Simulation summary

Task: estimate the r2SCAN+rVV10//rev-vdW-DF2 result for the surface reaction N2H4(ads) → NH2NH(ads) + H(ads) on Cp-covered Rh(211) (1.7 Cp nm⁻²) (1.78 nm² cell) (remark: the same calculation in rev-vdW-DF2 missed its lab check on clean surfaces' barriers; the search may have missed a lower arrangement of the layer; the slab's lower magnetic state isn't used).
Answer: forward activation barrier from the adsorbed reactant 0.67 eV and activation barrier for the back reaction starting from separately adsorbed products 1.20 eV